| formula | symmetry | case | functional | remark | result | expt. |
|---|---|---|---|---|---|---|
| Ba in 30 nm of Al4Ga18In14N36 | - | - | VASP (PBE+U) | - | defect level (VBM = 0) 1.038 eV; e⁻ capture barrier 0.210 eV; log10 of the Shockley–Read–Hall lifetime -7.53 s; log10 of the internal quantum efficiency (IQE) at 10 A/cm² 0.216 % | - |
| CaHg2F6 | I4/mmm | - | HSE06 | - | calculated minimum vertical gap between the valence and conduction bands 3.81 eV | - |
| Ac2SbTe | P4/mmm | - | r²SCAN | - | formation energy per atom -1.68 eV per atom | - |
| KCaF3 | Pnma | - | r2SCAN+rVV10 | - | calculated minimum vertical gap between the valence and conduction bands 7.67 eV | band gap = 10.86 eV |
| LaAgPb | P63mc | (10-12) surface | r²SCAN | on the Ag side of (10−12), nearest to Ag and La | r²SCAN co-adsorption energy of adjacent CH4 fragments 0.03 eV | - |
| RbIF4 | I4/mcm | - | r2SCAN+rVV10 | - | theoretical density 3.93 g/cc; energy above the lowest-energy combination of other phases 18 meV atom⁻¹; cohesive energy 3.05 eV per atom | - |
| Na3Sc(BO3)2 | P21/c | - | NEVPT2 | - | E(⁴T_2) of Cr³⁺ 1.93 eV; Cr(III) ⁴T1(F) vertical excitation energy 2.93 eV | - |
| KThPt2 | Pmmn | - | r²SCAN | - | theoretical density 10.18 g/cc; energy above the lowest-energy combination of other phases 158 meV atom⁻¹; cohesive energy 5.37 eV per atom; density of states at the Fermi level 0.39 per eV per atom | - |
| HfInB | P-3m1 | - | r²SCAN | - | theoretical density 10.32 g/cc; cohesive energy 5.56 eV per atom; density of states at the Fermi level 0.469 per eV per atom | - |
| cubic GaAs | - | - | HSE06 | - | calculated minimum vertical gap between the valence and conduction bands 1.45 eV | band gap = 1.43 eV (zincblende) |
| Gd4Ru3Pd | Im-3m | - | r²SCAN | - | magnetization M 3.54 μB/atom | - |
| ordered Mg0.5Hg0.5O | R-3m | - | r2SCAN+rVV10 | - | mean atomic volume 13.1 Å3/atom | - |